surface reaction PF₂_ads → PF_ads + F_ads on NiSi(111), Ni/Si termination by harmonic transition-state theory on RPBE//rev-vdW-DF2 (remark: the surface itself rearranges) => log10(kf/s⁻¹) at 200 °C 6.0, log10(kf/s⁻¹) at 300 °C 7.1, log10(kf/s⁻¹) at 400 °C 7.9, log10 kb (s⁻¹ per site, unit coverages) at 300 °C -5.3
rutile cell of 8 TiO₂ formula units in which 2 Sc and 2 Sb occupy Ti sites, space group C2/m, lowest-energy configuration sampled, fully relaxed at zero pressure by r2SCAN+rVV10 (remark: not checked against measurements) => maximum displacement of oxygen atoms from their ideal sites 0.10 Å
O interstitial in amorphous In-Ga-O (In:Ga = 1:5), site that forms a peroxide in charge state 0, with O–Ga bond lengths of 1.91 and 2.04 Å for one O and 2.08 and 2.21 Å for the other, EF at the CBM, referenced to ½O₂ by HISS (remark: a learned potential made the glass; not checked against measurements, and a related check on crystals missed; a single hole may be bound too weakly; one site in one model; includes a lasting rearrangement of the glass) => formation energy in charge state -1 -0.60 eV
I2 adsorbed on Al-terminated γ-TiAl(110) by r2SCAN+rVV10//rev-vdW-DF2 (remark: the same calculation in rev-vdW-DF2 missed its lab check on binding energies; the slab's lower magnetic state isn't used) => free energy of adsorption with harmonic vibrational contributions at 200 °C and 10 Pa -0.17 eV, free energy of adsorption with harmonic vibrational contributions at 300 °C and 10 Pa 0.06 eV, free energy of adsorption with harmonic vibrational contributions at 400 °C and 10 Pa 0.28 eV
Mo(110) with 8.0 F per nm² on its terrace, etch step *MoOF3 + *F → MoOF4(g) (the Mo is an adatom, and takes F from the terrace), 1.12 nm² cell by RPBE//r2SCAN+rVV10 (remark: not checked against measurements; a higher saddle may lie on the way; the reference surface isn't in its lowest form) => reaction barrier 1.02 eV, reverse barrier from the adsorbed products 0.72 eV, Ea,overall (largest rise from any state to a later one, incl. desorption) 1.32 eV
Ge in Fd3̄m, [100] tensile test at a constant confining pressure of 4 GPa, other stresses relaxed, stress and strain measured from the hydrostatically compressed state by RPBE => true tensile stress at 15% strain 12.5 GPa, true tensile stress at 17.5% strain 13.8 GPa, true tensile stress at 20% strain 14.9 GPa, true tensile stress at 22.5% strain 15.6 GPa, true tensile stress at 23.6% strain 15.7 GPa, true tensile stress at 25% strain 15.6 GPa
SiO₂/Si₃N₄ interface, O atom (bonded to 2 Si at 1.67 Å and 1 Na at 2.37 Å; bonded to the added Na; 4.3 Å into the amorphous SiO2 from the interface) at interstitial Na (charge +1; 2.9 Å into the amorphous SiO2 from the interface) in a stack by PBEsol ΔSCF on HSE06 geometries (remark: atoms' shifts narrowly missed their lab check; one small model of the interface) => O 1s binding energy shift relative to the average inside the defect-free amorphous SiO₂ 0.84 eV, initial-state O 1s CLS vs. the mean line of the defect-free a-SiO₂ interior 1.11 eV, O 1s final-state shift, referenced to the mean peak position in the interior of the pristine amorphous SiO₂ -0.27 eV
InGaZnO₄ (amorphous, low density, 5.53 g/cm³), O atom (neighbours Ga at 1.84 Å (which has 4 O), Ga at 1.87 Å (4 O), In at 2.18 Å (6 O)), melt-quench model no. 4, without defects, 1 eV smearing, energy calibration from the experimental ZnO peak position by LAK with a full core hole on r2SCAN geometries (remark: such values missed their lab check; a learned potential made the glass) => photon energy at which the O K-edge absorption cross section first reaches 0.25 Mb 532.53 eV, O K-edge XAS centroid (528–548 eV) 538.54 eV, O K-edge NEXAFS peak position (1st of 3) 534.2 eV, O K-edge photoabsorption peak location (no. 2 of 3) 536.6 eV, O K-edge photoabsorption peak location (no. 3 of 3) 545.6 eV
Mo(NtBu)2(NMe2)2 adsorbed on amorphous SiO2 with 4.1 Si-CH3 per nm², not dissociated, surface concentration 0.34E14 cm-2 by r2SCAN+rVV10 (remark: one small patch, and a learned potential made the glass) => shortest nonbonded Mo···H distance between adsorbate Mo and surface H 3.35 Å
the gas-phase reaction CoCp(CO) + SiH3NHSiH3 → CoH(N(SiH3)2)Cp(CO), second reactant: a molecular model of an imide bridge; surface modeled: silicon nitride by PW6B95-D3(BJ)//ωB97X-D3(BJ) (remark: not checked against measurements) => ΔH‡(298 K) relative to separated reactants on the singlet surface 82.7 kJ/mol
HfCl4 adsorbed on bare Si(111), with adatoms and rest atoms (2×2), coverage 0.65 per nm², intact by ωB97M-V//r2SCAN+rVV10 (remark: the same calculation in r2SCAN+rVV10 missed its lab check; partly dissociated, with a bond stretched by over 18%; at best metastable, as a reacted form is lower in r2SCAN+rVV10) => binding energy to the surface (negative if bound) -1.56 eV
amorphous In-Zn oxide (In:Zn = 1:2), Zn atom (with a share of the trapped electrons; neighbours O at 1.95, 2.03 and 2.06 Å; nearest metal In at 2.62 Å; 2.6 Å from the defect) at interstitial H (charge -1; as a hydroxyl; nearest metals Zn at 2.5 Å, Zn at 2.5 Å, Zn at 2.6 Å, Zn at 2.6 Å and In at 2.7 Å) by r2SCAN meta-GGA (remark: not checked against measurements; a learned potential made the glass; it may ionize in a larger cell; metals trap two of the electrons, and in HSE06 such forms are almost never as stable as charge +1; without the cell's charged background, about 0.2 eV higher per unit of positive charge; with the core hole its sign may differ) => initial-state contribution to the Zn 1s binding energy shift from the average over Zn atoms in the defect-free film 0.67 eV, Zn 1s binding energy shift without final-state effects, relative to the same atom in the absence of the defect 0.42 eV
(100) surface of Si₀.₅Ge₀.₅ in the 2×1 reconstruction with one H at each end of every dimer, etch step (*Si)2(*SiH)Ge(OH) + H2O(g) + H2O(g) → (*Si)(*SiH)Ge(OH)2 + *SiH + H2O(g) (H2O breaking the Ge-Si back bond, with a second H2O as the proton's relay), cleavage of the 2.41 Å bond of the Ge initially coordinated by O at 1.81 Å and Si at 2.40, 2.41 and 2.46 Å, cell area 1.22 nm² by HSE06-D3(BJ)//r2SCAN+rVV10 (remark: its k-points omit Γ, so the gap may be too wide; one random arrangement of the alloy) => theoretical band gap of the thin slab before the reaction step, including surface states 2.05 eV, vacuum-aligned HOMO level of the starting slab -5.34 eV, LUMO level of the slab before the etch step (E_vac = 0) -3.29 eV, theoretical E_gap (thin slab, incl. surface states, TS) 2.01 eV, theoretical HOMO–LUMO gap of the thin slab after the step (including surface states, any gaseous product removed) 2.16 eV, E_HOMO − E_vac of the slab (after the step, any gaseous product desorbed) -5.34 eV
rutile TiO₂ supercell (8 formula units) containing 1 oxygen vacancy and 1 Mg substituting for Ti, lowest-energy configuration found, (110) film under +2% biaxial strain, space group P1, ideal rutile axes with a ≤ b, single domain, constant strain, 0 K by DFT (PBEsol) (remark: the same calculation in r2SCAN+rVV10 missed its lab check; for one orientation of the dopants; the cell is polar, so this may be a frozen ferroelectric's response; r2SCAN+rVV10 missed a lab check of how strain shifts anatase's soft mode; undoped rutile TiO2 comes out much too soft) => induced out-of-plane polarisation at a field of 1 MV/cm, in the softer sense 4.42 μC/cm2, electrostatic energy density stored at 1 MV/cm in the dielectrically softer direction along the film normal 2.20 J/cm³
RhF₅ + SiH₃F abstraction channel of the gas-phase RhF₆ + SiH₃ reaction by collision theory for hard spheres 5 Å across (remark: not checked against measurements; no saddle was found, and the real rate may be far lower) => log10 of an upper limit on the rate constant (cm³ molecule⁻¹ s⁻¹) at 100 °C in the high-pressure limit -9.4, log10 of an upper limit on the rate constant (cm³ molecule⁻¹ s⁻¹) at 200 °C in the high-pressure limit -9.3, log10 of an upper limit on the rate constant (cm³ molecule⁻¹ s⁻¹) at 300 °C in the high-pressure limit -9.3, log10 of an upper limit on the rate constant (cm³ molecule⁻¹ s⁻¹) at 400 °C in the high-pressure limit -9.2
bare Ru(0001), TiI4 adsorbed, 1.01 nm² cell, gas at 10 Pa by transition-state theory on r2SCAN+rVV10 => log10 of the equilibrium fractional coverage of the molecular (non-dissociated) precursor state at 250 °C, ignoring its reactions 0.0